First-principles data

| crystal | space group | case | functional | result |
|---|---|---|---|---|
| FePtPd$_2$Ni$_4$ | Pmm2, orthorhombic | in-plane biaxial strain of -0.5%, (010)-oriented, i.e. {100} in the tetragonal setting | GGA-PBEsol | lattice parameter along the a axis 3.675 Å; unit-cell edge length b 3.733 Å; c-axis lattice parameter 7.124 Å |
| Zn$_4$SnSiO$_8$ | I$\bar{4}$, tetragonal | neutral zinc monovacancy ($\mathrm{V_{Zn}}$), 28-atom cell, chemical potentials of the pure elements | MACE-MPA-0 (machine-learned potential) | energy of formation 5.4 eV |
| rock-salt YSe | Fm$\bar{3}$m, cubic | substitutional phosphorus on the selenium site ($\mathrm{P_{Se}}$), 6.25% P doping | r²SCAN | lattice parameter along the a axis 5.757 Å; average of the 6 shortest interatomic distances from the doping site 2.738 Å; atomic volume change ΔΩ/Ω$_0$ -0.107 % |
| Hf2ZrSe3Te3 | Cm | - | PBE+D3(BJ) | average layer spacing d$_{avg}$ 6.396 Å |